1. adsorbed Al(iPr-amd)Cl2 on NiAl(100) with Al termination, iPr-amd: N,N'-diisopropylacetamidinate: detailed balance with unit sticking on r2SCAN+rVV10//rev-vdW-DF2 (remark: the same calculation in rev-vdW-DF2 missed its lab check on binding energies) desorption rate constant at 200 °C, log10(k/s⁻¹) -9.5, desorption rate constant at 300 °C, log10(k/s⁻¹) -4.2, desorption rate constant at 400 °C, log10(k/s⁻¹) -0.5
2. HI adsorbed on C6H6-precovered Mo(110) with 1.7 C6H6 per nm², in-plane cell area 1.75 nm²: RPBE//rev-vdW-DF2 (remark: the same calculation in rev-vdW-DF2 missed its lab check on clean surfaces; an adsorbed state may be short-lived; the clean surface's cell may differ in width) weakening of adsorption relative to the clean surface (positive if weaker) 0.10 eV
3. the gas-phase dissociation Mo(C2Me2)(CO)5 → Mo(CO)5 + MeC≡CMe, C2Me2: 2-butyne: ωB97M-V//ωB97X-D3(BJ) (remark: not checked against measurements) BDE(0 K) 1.09 eV
4. rock salt Al0.67Sc0.33N with Mg on 4.17% of the cation sites and Hf on 4.17% of the cation sites, stress-free, one quasi-random Al28Sc16Hf2Mg2N48 cell: r²SCAN (remark: the same calculation in r2SCAN+rVV10 missed its lab check) total energy relative to the wurtzite structure 109.9 meV per formula unit
5. (CH3)2NNH2(ads) → N(CH3)2(ads) + NH2(ads) on Cp-precovered Ir(111) (1.9 (Cp) per nm²), in-plane cell area 1.61 nm²: optB88-vdW//rev-vdW-DF2 (remark: the same calculation in rev-vdW-DF2 missed its lab check on clean surfaces' barriers; the layer has a lower arrangement that the search missed; any barrier to entering the layer is left out) E_a,app (from the gas-phase reactant) -1.15 eV
6. ZrSSe(S-Zr-Se)/PtSe2 in AbC AbC stacking, ZrSSe on top and its atoms listed from the bottom, sites labeled bottom to top, uppercase for anions and lowercase for cations, strained to the same lattice parameter: r2SCAN+rVV10 (remark: not checked against measurements) E_VBM relative to the top-surface vacuum level, at k = Γ + 0.21(K − Γ) -5.968 eV, layer 1 character of the valence-band maximum (bottom layer = 1) 85 %, layer 2 character of the valence-band maximum (bottom layer = 1) 15 %, CBM energy at the M point referenced to the top-surface vacuum level -5.244 eV, contribution of layer 1 from the bottom to the conduction band minimum 2 %, contribution of layer 2 from the bottom to the conduction band minimum 98 %
7. Int-1 on the aqueous F⁻ pathway breaking the Si-O bond of the cluster SiF3-OSiH3 (model of SiO2), 4 further explicit waters, etchant at 1 mol/L, associative path; at this point: adduct: B3LYP-D4/C-PCM Si-O bond distance (bond to the leaving group) 1.658 Å
8. amorphous In-Zn-O with In:Zn = 1:3, O atom (neighbours Zn at 1.85 Å (which has 3 O), Zn at 1.89 Å (4 O), Zn at 1.89 Å (4 O); 3.74 Å from the defect) at an O vacancy (charge 0; the missing O was bonded to 1 In and 3 Zn; nearest metals Zn at 1.8 Å, Zn at 1.9 Å, In at 2.2 Å, Zn at 2.8 Å and Zn at 3.4 Å), convolved with a 1 eV broadening function, energies calibrated on the observed peak of ZnO: r2SCAN with a full core hole (remark: not checked against measurements; a learned potential made the glass) X-ray absorption cross-section σ at O K-edge peak 1 of 4 0.96 Mb, σ_peak (O K-edge, 2nd of 4 peaks) 0.91 Mb, O K-edge absorption cross section at the 3rd of 4 peaks 0.49 Mb, maximum cross-section of the 4th of 4 peaks in the O K-edge absorption spectrum 0.41 Mb
9. first transition state for hydrolysis of the Si-Ge bond of the SiGe cluster model SiF3-Ge(GeH3)3 in aqueous solution, 3 further explicit waters, in pure water, associative path; at this point: Si-O forms and H transfer: B3LYP-D4/C-PCM Si-Ge bond distance (bond to the leaving group) 2.386 Å, magnitude of the imaginary vibrational frequency 204 cm-1, Si···O distance for the bond being formed 2.259 Å, forming bond–leaving group bond angle 177 degrees
10. cubic yttrium sesquioxide in Ia-3, Si dopant on an Y site adjacent to an O-site vacancy (Si(Y)–V(O)), charge -3, on the Y site with 6 O at 2.25 to 2.33 Å, atom: Y with 5 O at 2.28 to 2.34 Å and 1 Si at 2.82 Å, 2.4 Å from the defect: r²SCAN ground-state partial charge on yttrium from Bader analysis 2.05 e, change in Y Bader charge relative to the perfect crystal -0.16 e
11. bare (010) facet of the β polymorph of Ga2O3, ordered monolayer of the sulfonic acid C10H5F17O3S (R-SO3H → RSO3* + H*, R = 1H,1H,2H,2H-perfluorodecyl, H* on a surface anion), areal density 1.46 nm⁻², 1-molecule supercell: rev-vdW-DF2 (remark: this kind of calculation missed its lab check) d_SAM (top uncoated-surface atom to top adsorbate atom, excl. H) 8.1 Å
12. clean In0.5Ga0.5As(110) surface, F atom (bonded to Ga of the surface) of reacted XeF2 (split into Xe (with no bond to the surface), F (on Ga) and F (on As)), at a coverage of 0.69/nm²: r2SCAN ΔSCF on r2SCAN+rVV10 geometries (remark: not checked against measurements; the alloy is an ordered stand-in; other products may be lower) F 1s BE shift (reference: F attached to Xe in XeF2 vapor) -3.29 eV, F 1s binding-energy shift excluding final-state relaxation, relative to F bound to Xe in gaseous XeF2 -1.68 eV, final-state term of ΔBE(F 1s) vs. gas-phase XeF2 (reference F bonded to Xe) -1.61 eV